Ba₃N in P6₃/mcm, No. 193 by r²SCAN+rVV10 => bulk modulus 14 GPa